Computed values

With r2SCAN, we obtain for Sr_Ga in Ga7AlAs8 [F-43m, cubic] (ordered alloy, 24g site, 4 As neighbours at a mean 2.46 Å) a nearest-neighbor Sr-As distance (charge state 0) of 2.83 angstrom, a Sr off-site displacement, q = 0 of 0.90 angstrom, a nearest-neighbor Sr-As distance (charge state -1) of 2.85 angstrom and a Sr off-site displacement, q = -1 of 0.63 angstrom.
Calculations on Sr_Al in luzonite Ga3AlAs4 [P-43m, cubic] (chemically ordered alloy) with r2SCAN (remark: this charge state isn't settled) yield a nearest-neighbor Sr-As distance (charge state +1) of 2.81 angstrom and a Sr off-site displacement, q = +1 of 0.91 angstrom.